RPBE ΔSCF on r2SCAN+rVV10 geometries gives a surface Au atom (bonded to 9 Au; level with the surface's top heavy atom; one of 16 alike) of bare Au(111) slab (remark: the real surface's full reconstruction is left out) an E_B(Au 4f7/2) (E_F = 0, calibrated to one experimental line) of 83.51 eV and an Au 4f7/2 chemical shift referenced to the substrate's own Au 4f7/2 line of -0.43 eV.